Simulation summary

Task: estimate the HSE06 at r²SCAN's lattice result for a N–Sc defect pair (Nᵢ–Sc_Al) in 2H-AlN (+2 charge state, slightly distorted from Cs to C1 symmetry).
Answer: d(N–N) at the defect 1.171 angstrom

Q: What does RPBE give for a N–Mg defect pair (N_B–Mg_B) in hexagonal BN (q=0, site symmetry C1, expt. lattice)?
A: The nitrogen–nitrogen bond distance (shortest in the defect centre) is 1.327 angstrom.

Task: estimate the HSE06 at r²SCAN's lattice result for Al on Ga's site next to interstitial N in wurtzite GaN (space group P63mc) (charge +3, C3v symmetry).
Answer: N–N bond length at the defect (72-site supercell, single k-point) 1.105 angstrom and mean bond length d_Al–N from the defect Al to its 4 nearest N atoms (72-atom host supercell, 1×1×1 k-mesh) 1.879 angstrom

Task: estimate the r²SCAN+rVV10 result for an N atom (in N2, which has no bond to the surface; bonded to N; accepting an H bond from O; one of 2 alike) of reacted N2O (split into N2 (with no bond to the surface) and O (on Ge)) on Ge(100)-(2×1), with one OH and one H on each dimer, and every OH on the same side of the row (coverage 0.78 per nm²) (remark: other products may be lower).
Answer: d_N-N 1.09 angstrom, length of the hydrogen bond accepted from oxygen, measured between H and the acceptor 2.26 angstrom and height above the topmost non-hydrogen atom of the adsorbate-free surface 1.6 angstrom